We ran r2SCANh on Ba3NiO4 in R-3 and found that its computed smallest direct band-gap energy Eg,dir is 2.97 eV, its mass per unit volume is 6.03 g/cc and its E_hull (compound itself excluded from the hull) is 21 meV per atom.

When Er2Mo2C3 in No. 12 is calculated with r2SCAN+rVV10, with faces that a learned potential relaxed and DFT didn't, the E_form of a 5 nm particle from MLFF-relaxed slabs not re-relaxed in DFT is -0.260 eV atom⁻¹.

We ran r2SCAN+rVV10 on YMoC2 in No. 62 (remark: with most of the surface rearranged) and found that its elongation of the Wulff shape is 1.02, its flatness of the Wulff polyhedron is 1.03, its area fraction of the dominant facet family in the Wulff shape is 55 %, its weighted surface energy γ̄ (Wulff shape) is 2.004 J/m2, its energy of formation for a particle 5 nanometres in size is -0.178 eV atom⁻¹ and its ECS sphericity is 0.93.

When BaZnB2O5 in C2 is calculated with r2SCAN, the G is 25 GPa and the elastic modulus (E) is 66 GPa.

When chalcopyrite-type BeSiP2 is calculated with HSE06, the computed smallest direct band-gap energy Eg,dir is 1.85 eV and the mass per unit volume is 2.48 g/cc.

When a (0001)-oriented surface of Zr3TaSe8 in No. 166 is calculated with r2SCAN+D4, the specific surface energy is 0.12 J/m2.

When interstitial O in PtO in P42/mmc is calculated with PBEsol, the interstitial oxygen binding energy is -1.04 eV, the volume change on inserting one O atom is 12.4 Å³ and the difference in total cell magnetic moment (with minus without one interstitial O atom) is 0.00 μB.

We ran r2SCANh on Mg4TiN4 in No. 2 and found that its computed energy gap is 2.87 eV.

We ran r2SCAN+rVV10 on BiCrSb14Te24 in No. 8 and found that its G is 19 GPa and its elastic modulus (E) is 47 GPa.

When YAl3N4 in No. 8 is calculated with r2SCAN, the bulk modulus B0 is 168 GPa.

We ran r2SCAN on indium dissolved at low concentration in TaVB3 in No. 63 and found that its enthalpy of dissolution per In atom is 3.36 eV, its enthalpy of solution of In at saturation is 3.36 eV and its lattice volume change per dissolved indium atom is 7.2 Å³.

When CaCu2S2 in No. 164 is calculated with an optimally tuned hybrid (PBE-based), the tuned amount of Fock exchange in the short range is 25.6 % and the WF spread Ω for the orbital used to tune the hybrid is 2.47 Å².

When BiInTe in No. 62 is calculated with G0W0 from r2SCAN (with r2SCAN's spin-orbit coupling added), the computed direct QP gap (G₀W₀+SOC) is 0.54 eV and the computed Eg,dir − Eg (G0W0+SOC) is 0.03 eV.

When Hf7RuO16 in No. 225 is calculated with r2SCAN0, the total magnetic moment per atom is 0.00 μB per atom.

When 9R-barium ruthenate in No. 166 is calculated with r2SCAN, the elongation of the Wulff shape is 1.28, the flatness of the Wulff polyhedron is 1, the area fraction of the dominant facet family in the Wulff shape is 50 %, the weighted surface energy γ̄ (Wulff shape) is 0.94 J/m2, the energy of formation for a particle 5 nanometres in size is -1.937 eV atom⁻¹ and the ECS sphericity is 0.91.

When USc2Ni9 in No. 166 is calculated with r2SCAN, the largest atomic magnetic moment is 1.90 μB, the saturation magnetisation μ_0M_s is 0.06 T, the magnitude of the spin polarisation of the Fermi-level density of states is 49 % and the E(lowest non-FM order) − E(FM) is 48 meV per magnetic atom.